First-principles data

Crystal & Case & Method & Remark & Result \\
\hline
methylated a-SiO2 representing SiOCH, with surface densities of 2.8 nm⁻² for Si-CH3 and 1.4 nm⁻² for OH & reaction C-H* + RuO4 → C-(RuO4·H)* at a full inhibitor layer of bis(dimethylamino)dimethylsilane (bound by SiMe2(NMe2)2 + H* → SiC4H12N* + C2H7N; 0.7 per nm²), 1.45 nm² cell & optB88-vdW//r²SCAN+rVV10 & not checked against measurements; one patch of a glass that a learned potential made; the slab may have a lower form & apparent activation energy relative to the separated reactants 0.77 eV; surface reaction barrier starting from the adsorbed state 1.38 eV; change in transition-state energy on inhibition, inhibited minus uninhibited, most favourable site on each surface 0.09 eV; reaction energy with the products still adsorbed, referenced to the separated reactants -0.78 eV \\
InGaZnO4 (amorphous) & O atom (of those within 4 Å) whose 1s level changes most at an O vacancy (charge 0) & LAK with a full core hole on r²SCAN geometries & such values missed their lab check; a learned potential made the glass; some sites may ionize in a larger cell; some sites include a lasting rearrangement of the glass & highest value over 64 sites of the oxygen K-edge X-ray absorption onset shift, referenced to the same atom without the defect 0.45 eV; SD (1σ) of the shift in O K-edge XANES onset energy over 64 sites 0.35 eV; shift in the O K-edge absorption threshold from that of the same atom with no defect, average of the 3 sites with bonds to 2 gallium and 1 zinc atoms -0.27 eV; shift in the O K-edge absorption threshold from that of the same atom with no defect, average of the 6 sites with bonds to 1 gallium and 2 zinc atoms -0.16 eV; shift in the O K-edge absorption threshold from that of the same atom with no defect, average of the 6 sites with bonds to 2 indium and 1 gallium atoms -0.25 eV; shift of the onset of the O K-edge absorption (relative to the same atom without the defect, mean over the 8 sites where it's bonded to 2 In, 1 Ga and 1 Zn) -0.31 eV \\
Ru(0001) (clean surface) & reaction [C3H7O]* + Hf(NMe2)4 → NMe2* + [C3H7O]Hf(NMe2)3 (Hf(NMe2)4 = tetrakis(dimethylamido)hafnium) at a full inhibitor layer of isopropanol (bound by iPrOH → C3H7O* + ½ H2; 3.8 per nm²), 1.57 nm² cell, gas at 10 Pa & transition-state theory on optB88-vdW//r²SCAN+rVV10 & not checked against measurements; from a constrained structure, not a true saddle; the separated products may be too high; the top may be a constrained point on the way into the layer; with estimated vibrations & log10 of the net turnover frequency in s⁻¹ at 150 °C, neglecting competing reactions -13.0; log10 of the net turnover frequency in s⁻¹ at 250 °C, neglecting competing reactions -11.8; log10 of the net turnover frequency in s⁻¹ at 350 °C, neglecting competing reactions -10.9 \\